Task: estimate the r²SCAN+D3(BJ) result for Zn₂Mg₂S₃Te (space group Amm2).
Answer: hole mass (harmonic mean over directions) 0.451 m_e

Task: estimate the r²SCAN result for GaAl₂In₂Sb₄As (space group Imm2).
Answer: hole mass (harmonic mean over directions) 0.094 m_e

Task: estimate the r²SCAN result for CdIn2SiO6 (space group R3) (remark: doubtful).
Answer: hole mass (harmonic mean over directions) 1.577 m_e

Task: estimate the N12 result for CdKCsO₂ (space group C2/m).
Answer: hole mass (harmonic mean over directions) 2.988 m_e

Task: estimate the r²SCAN result for Zn₄SiGeO₈ (space group F4̄3m).
Answer: hole mass (harmonic mean over directions) 1.201 m_e, highest zone-centre vibration of the computed cell 797.4 cm⁻¹ and energy of mixing from Zn2GeO4 and Zn2SiO4 in the Fd-3m structure 3.535 meV/atom

Q: What does MGGAC give for ZrGeO₄ (space group C222₁) (remark: doubtful)?
A: The hole mass (harmonic mean over directions) is 2.993 m_e.

Task: estimate the PBEsol result for BiLa₃O₃ (space group C2/m).
Answer: hole mass (harmonic mean over directions) 0.259 m_e

Q: What does LMBJ give for TiSi₃C₄ (space group P3m1)?
A: The hole mass (harmonic mean over directions) is 0.732 m_e.

Task: estimate the r²SCAN+D3(BJ) result for Hg₂I₄BrCl (space group P1) (remark: doubtful).
Answer: hole mass (harmonic mean over directions) 1.744 m_e

Task: estimate the rVV10 result for Bi₂PbS₄ (space group R3̄m).
Answer: hole mass (harmonic mean over directions) 0.418 m_e, shear modulus (Hill average) 23.85 GPa, Young's modulus (Hill average) 60.04 GPa, elastic constant C11 90.89 GPa and elastic constant C12 27.47 GPa

Task: estimate the PBEsol result for Li3SbS3Te (space group R3m).
Answer: hole mass (harmonic mean over directions) 1.470 m_e, shear modulus (Hill average) 4.70 GPa, Young's modulus (Hill average) 11.90 GPa, elastic constant C11 15.43 GPa and elastic constant C12 4.51 GPa

Task: estimate the r²SCAN result for BaSrAl2Ga2O8 (space group P-3) (remark: doubtful).
Answer: hole mass (harmonic mean over directions) 2.355 m_e

Task: estimate the r²SCAN result for LaYW2N6 (space group Amm2) (remark: doubtful).
Answer: hole mass (harmonic mean over directions) 1.387 m_e

Q: What does HSE06 give for In4BP3Sb2 (space group Cm)?
A: The hole mass (harmonic mean over directions) is 0.136 m_e.

Task: estimate the r²SCAN+D3(BJ) result for GaTlSSe (space group R3m).
Answer: hole mass (harmonic mean over directions) 0.248 m_e

Q: What does LAK give for PbGe2F6 (space group C2/m)?
A: The hole mass (harmonic mean over directions) is 1.437 m_e.